Simulation summary

B3LYP-D4/C-PCM with no outer waters predicts that aqueous [NiF3(OH)(H2O)2]²⁻ (distorted octahedral, triplet) (remark: a species may have a lower form) has a highest harmonic wavenumber of 3811 cm-1.

PBEsol on HSE06 geometries predicts that the As_Al defect in corundum (aluminium oxide) (charge -3, spin 1/2, about C1 symmetry, nucleus: Al with 6 O at 1.85 to 2.02 Å, 2.67 Å from the atom with the most spin) (remark: this charge is never the stable one; the isotropic part lacks core polarization) has an isotropic ²⁷Al hyperfine coupling a of 35.6 MHz and an axial ²⁷Al hyperfine coupling b (A∥ = a + 2b) of 5.21 MHz.

r2SCAN-D4//PBE0-D3(BJ) gives the gas-phase reaction Hf(iPr)Cl3 → HfHCl3 + propene (remark: not checked against measurements; the saddle lies below the separated products) an activation enthalpy at 298 K (one step) of 122.9 kJ/mol.

ωB97M-V//ωB97X-D3(BJ) gives the gas-phase dissociation TiF4(NMe3) → TiF4 + NMe3 (remark: not checked against measurements) a bond dissociation energy at 0 K of 0.96 eV.

transition-state theory on rev-vdW-DF2//r2SCAN+rVV10 predicts that HfCl4 adsorbed on a full inhibitor layer of thiophene (bound by thiophene → C4H4S*; 2.7 per nm²) on clean W(110) surface (1.48 nm² cell, gas at 10 Pa) (remark: not checked against measurements; with estimated vibrations) has a log10 of the equilibrium fractional coverage by the intact molecule, ignoring reactions (250 °C) of -8.6.

r2SCAN+rVV10 predicts that the reaction O-H* + RuCpEt(CO)2 → O-RuEt(CO)2* + CpH (RuCpEt(CO)2 = dicarbonyl(cyclopentadienyl)(ethyl)ruthenium) on β-Si3N4(0001) slab carrying 6.0 OH and 6.0 NH surface groups per nm² (1.50 nm² cell) (remark: the slab has a lower form) has a length of the new Ru-O bond in the product of 1.97 Å.

PBEsol + non-self-consistent spin-orbit coupling on rescaled r2SCAN geometries predicts that an unsupported Ø 0.6 nm nanowire with [110] axial orientation, made of tantalum monoarsenide (space group #109) (8 atoms per repeat, as Ta4As4) (remark: partly reconstructed from the ideal cut) has a density of states at the Fermi level of 0.363 states/(eV atom).

PBE0-D3(BJ)/SMD//B3LYP-D4 predicts that the aqueous cleavage of the Si-O bond of Si(CH3)3-OSi(OH)3 (a cluster model of a silylated oxide or low-k film) by HF with HCl (3 further explicit waters, etchant at 1 mol/L, its parts already together, direct path with no adduct) (remark: this method missed its lab check) has a Gibbs energy of the reactant complex relative to the separated reactants (25 °C) of 9.2 kJ/mol, a Gibbs energy of the transition state relative to the separated reactants (Si-F forms, Si-O breaks and 2 H transfers, 25 °C) of 98.1 kJ/mol and a Gibbs energy of the product complex relative to the separated reactants (25 °C) of 9.6 kJ/mol.

HISS + transition-state theory with a kT/h prefactor gives an O vacancy near the interface of SiO2 on the polar faces of 4H-SiC (0.4 Å into the amorphous SiO2 from interface 2, the C face, (000-1), of 4H-SiC against SiO2, total charge 0, reaction: Si-C + H2O → Si-OH + H-C) (remark: one path at one site in one model; not checked against measurements) a log10 of the zero-point-corrected forward rate per second (at 125 °C) of 10.5, a log10 of the zero-point-corrected forward rate per second (at 400 °C) of 11.7, a log10 of the zero-point-corrected reverse rate per second (at 125 °C) of -27.7 and a log10 of the zero-point-corrected reverse rate per second (at 400 °C) of -10.9.

transition-state theory on r2SCAN+rVV10 (no better than guessing on published processes) predicts that the initial uptake of MoO2Cl2 after the inhibitor butylphosphonic acid (100 Pa; a full layer wherever it stays) on pristine Mo(110) against a methylated amorphous SiO2 model of SiOCH bearing 2.8 Si-CH3 and 1.4 OH groups per nm² (precursor at 10 Pa) (remark: this method missed its lab check on sticking probabilities; first steps on ideal surfaces, not a film's selectivity; one patch of a glass that a learned potential made; the slab may have a lower form; this approach missed its lab check on selectivity; uptake on SiOCH is rough) has a log10 of the uptake rate on Mo(110) over that on SiOCH (250 °C) of -21.3.

r2SCAN-D4//rev-vdW-DF2 predicts that solid Ir4F20 (molecular crystal, space group P21/c, 2 formula units per primitive cell, hypothetical packing copied from the Rh analogue) (remark: the same calculation in rev-vdW-DF2 missed its lab check on differences between like compounds; melting and decomposition are ignored; the crystal's vibrations may need more k-points) has a log10 of the vapor pressure in Pa (25 °C) of -3.2, a log10 of the vapor pressure in Pa (50 °C) of -1.6, a log10 of the vapor pressure in Pa (100 °C) of 1.1, a log10 of the vapor pressure in Pa (150 °C) of 3.1 and a sublimation temperature at a vapor pressure of 1 Torr of 397 K.

transition-state theory on rev-vdW-DF2//r2SCAN+rVV10 gives the reaction Ru(tmm)(CO)3 → C7H5O3Ru* + H* (by C-H scission; Ru(tmm)(CO)3 = tricarbonyl(trimethylenemethane)ruthenium) at a full inhibitor layer of butanal (bound by butanal → C4H7O* + ½ H2; 5.9 per nm²) on bare Mo(110) (1.54 nm² cell, gas at 10 Pa) (remark: not checked against measurements; a higher saddle may lie on the way; an unconfirmed saddle; assumes that the H is carried off; the inhibitors move aside, over an unknown barrier; with estimated vibrations) a log10 of the net rate per site in s⁻¹, ignoring competing reactions (150 °C) of -37.6, a log10 of the net rate per site in s⁻¹, ignoring competing reactions (250 °C) of -31.0 and a log10 of the net rate per site in s⁻¹, ignoring competing reactions (350 °C) of -26.5.